Calculated properties

With r2SCAN, we obtain for an O atom (bonded to 1 In, 1 Ga and 1 Zn; 3.46 Å from the defect) at interstitial H (charge -1; as H on metal; nearest metals Zn at 1.6 Å, Zn at 1.7 Å, In at 2.9 Å, In at 3.1 Å and Zn at 3.3 Å) in amorphous 2:1:3 indium-gallium-zinc oxide (remark: not checked against measurements; a learned potential made the glass; usually not the lowest form at this charge; without the cell's charged background, about 0.2 eV higher per unit of positive charge; with the core hole its sign may differ) an initial-state chemical shift of the O 1s binding energy from its mean in the defect-free film of -0.62 eV and a ΔEB(O 1s, initial state) with respect to the same site in the defect-free cell of -0.39 eV.

Calculations on the acid dissociation [MoO2(C2H4NO2)(OH)(H2O)] ⇌ [MoO3(C2H4NO2)(H2O)]⁻ + H⁺ in water (ligand, in any protonation state: glycinate) with ωB97M-V/SMD//B3LYP-D4 with no outer waters and a literature proton hydration energy (remark: this method missed its lab check; the method's mean absolute error on like measurements is 4.1 log units) yield a pK_a at 25 °C of 2.4 and a standard Gibbs free energy change for the reaction at 25 °C of 13.9 kJ mol⁻¹.

Calculations on the reaction [C4H6O2]H* + RuO4 → [C4H6O2]ORuO2(OH)* at a full inhibitor layer of butanoic acid (bound by nPrCOOH + OH* → C4H7O2* + H2O; 3.4 per nm²), less one molecule per cell, on amorphous SiO2 with 4.1×10¹⁴ OH/cm² (1.45 nm² cell, gas at 10 Pa) with transition-state theory on rev-vdW-DF2//r2SCAN+rVV10 (remark: not checked against measurements; one patch of a glass that a learned potential made; the slab has a lower form; with estimated vibrations) yield an Arrhenius activation energy of the reaction from the adsorbed state at 250 °C of 0.96 eV, a lg(k/s⁻¹) for the reaction starting from the adsorbed state, 250 °C of 3.0, a log kb (base 10, backward reaction, s⁻¹) at 250 °C of 1.0 and a log10 of the probability of reaction per gas-surface collision at 250 °C of -10.8.

Calculations on H interstitial in an amorphous Ga-Zn mixed oxide (Ga:Zn = 1:1 by moles of metal) (mean over sites) with r2SCAN (remark: a learned potential made the glass; not checked against measurements; leaves out levels buried in the valence band, so may be too shallow; some of its traps are shallow in r2SCAN, and may ionise in a larger cell) yield a filled Kohn-Sham defect level relative to the conduction band minimum (charge -1, as a hydroxyl beside two trapped electrons) of -0.90 eV.

With scalar-relativistic r2SCAN, we obtain for a pair of neutral V and Cd atoms in vacuum (lowest electronic state found) an energy of the second-lowest electron configuration found relative to the lowest at r = 1.4 Å of 0.70 eV, an energy of the second-lowest electron configuration found relative to the lowest at r = 1.5 Å of 0.91 eV, an energy of the second-lowest electron configuration found relative to the lowest at r = 1.6 Å of 0.98 eV, an energy of the second-lowest electron configuration found relative to the lowest at r = 1.8 Å of 0.51 eV, an energy of the second-lowest electron configuration found relative to the lowest at r = 2 Å of 0.09 eV and an energy of the second-lowest electron configuration found relative to the lowest at r = 2.2 Å of 0.09 eV.

Calculations on the gas-phase reaction Al(CH3CH(CH2)CH3)2(MeCp) → AlH(CH3CH(CH2)CH3)(MeCp) + CH3C(CH2)CH3 with RPBE//PBE0-D3(BJ) (remark: the same calculation in ωB97M-V missed its lab check on main-group barriers) yield an Eyring activation enthalpy at 298 K (single step) of 117.6 kJ mol⁻¹.

Calculations on the H⁻ + SiH2Br⁺ ion-pair channel of gas-phase SiH3Br under electron impact with ωB97M-V//ωB97X-D3(BJ) (remark: not checked against measurements) yield a thermochemical threshold Eth(0 K) of 10.79 eV.

With detailed balance with unit sticking on rev-vdW-DF2, we obtain for MoO2Br adsorbed on Mo(111) (remark: this method missed its lab check on binding energies) a log10(kd/s⁻¹) for desorption at 200 °C of -54.7, a log10(kd/s⁻¹) for desorption at 300 °C of -41.8 and a log10(kd/s⁻¹) for desorption at 400 °C of -32.8.

Calculations on the reaction SiH3CH3(g) → SiH2CH3* + H* (dissociative adsorption) at two neighbouring rebonded atoms at a step's foot (bare Si and bare Si) on rebonded SB steps on clean Si(001)-(2×1) (4.73 nm² cell) with HSE06-D3(BJ)//r2SCAN+rVV10 (remark: r2SCAN+rVV10 missed its lab check on barriers; the steps were kept buckled, though a level form with spins is lower in some methods) yield an ETS − E(separated reactants) of -0.49 eV.

With DD-r2SCAN, we obtain for a C_{i} center in 2H-aluminium nitride (net spin 1 μB at charge -1 and 0 μB at charge -2, in a metastable form at charge -1) (remark: such values missed their lab check) a vertical luminescence energy for conduction-band electron capture, initial defect charge -1 of 0.76 eV, a vertical absorption energy for exciting an electron from the defect at charge -2 to the conduction band of 2.78 eV, a vertical emission energy for radiative hole capture at charge state -2 of 3.87 eV and a vertical absorption energy for exciting a valence band electron to the defect at charge -1 of 5.89 eV.

With B3LYP-D4/C-PCM with no outer waters, we obtain for the [Al(C2H4NO2)(H2O)4]2+ cation in aqueous media (octahedral, singlet, ligand bound by 1 O on N and 1 carbonyl O, protonated at amide N; ligand, in any protonation state: acetohydroxamate) a bond length from Al to the ligand's O on N of 1.851 Å, a bond length from Al to the ligand's carbonyl O of 1.888 Å, a d_min(Al–OH2) of 1.908 Å and a d_max(Al–OH2) of 1.948 Å.

With harmonic transition-state theory on optB88-vdW//rev-vdW-DF2, we obtain for the reaction Al(Me-amd)I2* → AlI2* + Me-amd* on Al/Ni-terminated NiAl(110) (Me-amd: N,N'-dimethylacetamidinate) (remark: the same calculation in rev-vdW-DF2 missed its lab check on barriers) a log10 of the rate constant of the forward reaction in s⁻¹ at 200 °C of 8.6, a log10 of the rate constant of the forward reaction in s⁻¹ at 300 °C of 9.3, a log10 of the rate constant of the forward reaction in s⁻¹ at 400 °C of 9.8, a log10 of the backward rate constant in site⁻¹ s⁻¹ at 300 °C and unit coverages of 11.0 and a log10 γ at 300 °C, γ = reaction probability per gas-surface collision of 0.0.

With harmonic transition-state theory on optB88-vdW//rev-vdW-DF2, we obtain for the reaction CH3NCH2* + O* → CH3NCH* + OH* on Cu(111) (remark: the same calculation in rev-vdW-DF2 missed its lab check on barriers) a log10 of the backward rate constant in site⁻¹ s⁻¹ at 300 °C and unit coverages of 5.0.

With ωB97X-D3(BJ), we obtain for the gas-phase insertion Co(tmeda)Cl2 + SiH2 → Co(SiH2Cl)(tmeda)Cl (tmeda: tetramethylethylenediamine) a r(Co···Cl) in the product (cleaved bond) of 3.67 Å, a MBO of the broken Co–Cl bond in the product of 0.03, a length of the newly formed Co–Si bond in the product of 2.40 Å, a Co–Si Mayer bond order in the product (new bond) of 0.89, a length of the newly formed Si–Cl bond in the product of 2.14 Å and a Si–Cl Mayer bond order in the product (new bond) of 0.91.

Calculations on the etch step (*Ge)3GeH + HCl(g) → (*Ge)2GeHCl + *GeH (HCl breaking the Ge-Ge back bond) on hydrogen-terminated germanium (111) with one Ge-H bond per top-layer atom (1.25 nm² cell) with HSE06-D3(BJ)//r2SCAN+rVV10 with a ωB97M-V cluster correction (remark: not checked against measurements) yield a binding energy of the reactant to the surface (negative if bound) of -0.13 eV and an energy of reaction (infinitely separated reactants to product) of 0.34 eV.

Calculations on w-Al0.75Sc0.25N with 6.25% Hf and 2.08% compensating vacancies on the cation sublattice ((0001) film at +1% biaxial strain, one quasi-random Al32Sc12Hf3N48 cell, single domain) with r2SCAN+rVV10 yield a clamped-ion piezoelectric constant e33 of -0.35 C m⁻², an ionic contribution to the piezoelectric coefficient e33 of 3.31 C m⁻² and a frozen-ion elastic constant C33 of 365 GPa.

With transition-state theory on r2SCAN+rVV10, we obtain for the reaction Si-O + H2O → Si-OH + H-O of one molecule with one Si-O bond in amorphous CaMgSi2O6 network (at one 1.91 Å bond picked for a low product, with the attacked Si bonded to 5 O, and the leaving O to 2 Si and 1 Mg at angles of 93° and 138° to the bond) (remark: not checked against measurements; a learned potential made the glass; other bonds change too; the highest of 2 saddles; includes the molecule's move from another atom, where it may react more easily; no tunnelling or back reaction) a lg A at 25 °C (prefactor A in s⁻¹, incl. ZPVE contribution) of 14.2, a lg A at 400 °C (prefactor A in s⁻¹, incl. ZPVE contribution) of 13.6 and a lg A at 900 °C (prefactor A in s⁻¹, incl. ZPVE contribution) of 13.4.

Calculations on the aqueous cleavage of the Si-N bond of Si(OH)3-NHSiH3 (a cluster model of silicon nitride) by NH2OH (by its O) (3 further explicit waters, etchant at 1 mol/L, associative path) with PBE0-D3(BJ)/SMD//B3LYP-D4 (remark: this method missed its lab check; the change with temperature is unreliable; ωB97M-V's Si-N barriers are far below those from measured etch rates) yield a base-10 logarithm of the per-bond Eyring rate in s⁻¹ at 80 °C and an etchant concentration of 1 mol L⁻¹ of -0.1.

With r2SCAN, we obtain for a vacancy of O next to interstitial H in β-Ga2O3 (C2/m) (on the O site with 4 Ga neighbours at a mean 2.01 Å, net spin 0 μB at charge +3 and 1 μB at charge +2, in a metastable form at charge +2) (remark: one charge is never the lowest (negative U); the pair isn't bound at some charges; from an extrapolated curve; such barriers missed their lab check, and real ones can be far lower) a height of the crossing point above the initial-state minimum in the configuration coordinate diagram, electron capture at q = +3 of 0.04 eV and an Eb (Marcus), electron capture, q = +3 of 0.05 eV.

With PBE0-D3(BJ)//ωB97X-D3(BJ), we obtain for the dissociative attachment process e + SnCl2I2 → Cl + SnClI2⁻ in the gas phase (remark: not checked against measurements) a thermochemical threshold Eth(0 K) of -0.49 eV.

Calculations on B2 YRh (r2SCAN structure) with LAK yield a Sharvin conductance per unit area through the (001) plane of 0.481 ×10¹⁵ S/m², a Sharvin conductance per unit area through the (110) plane of 0.516 ×10¹⁵ S/m² and a Sharvin conductance per unit area through the (111) plane of 0.532 ×10¹⁵ S/m².

Calculations on the gas-phase reaction ReCl6 → ReCl5 + Cl with PBE0-D3(BJ) (remark: spin-orbit coupling is treated only roughly) yield a bond dissociation enthalpy, ΔH_298 of 129.5 kJ mol⁻¹ and a reaction entropy at a temperature of 298 K and a pressure of 1 bar of 143 J/(mol K).

With HSE06-D3(BJ)//r2SCAN+rVV10, we obtain for the etch step *Ta + *OH + HF(g) → *Ta-F + H2O(g) (HF turning OH into H2O) on amorphous Ta2O5 with a surface OH concentration of 4.7 × 10¹⁴ cm⁻² (at a site with one Ta that starts bonded to O at 1.88, O at 1.93, O at 1.98, O at 2.01, O at 2.02 and O at 2.14 Å, 1.27 nm² cell) (remark: one patch of a glass that a learned potential made; the surface is metastable, as it has a lower form) a calculated band gap of the thin slab before the reaction step, including surface states of 4.80 eV, a highest occupied level of the slab relative to the vacuum level before reaction of -7.42 eV, a vacuum-referenced lowest unoccupied eigenvalue of the slab prior to the step of -2.62 eV, a calculated band gap Eg of the thin slab after reaction (surface states included, any gas-phase product removed) of 4.76 eV, a highest occupied energy level of the slab relative to vacuum after the reaction step and removal of any gaseous product of -7.75 eV and a vacuum-referenced energy of the slab's lowest unoccupied state after reaction and desorption of any volatile product of -2.99 eV.

With ωB97X-D3(BJ), we obtain for the transition state of the gas-phase reaction Al(CH3CH(CH3)O)(CH3)2 + Si(OCH3)(OSiH3)3 → Al(OSi(OSiH3)3)(CH3)2 + CH3CH(CH3)OCH3 (singlet path; second reactant: a molecular model of a methoxy group; surface modeled: silica) an incipient C–O bond distance of 2.11 Å and a Mayer bond order of the forming C-O bond of 0.34.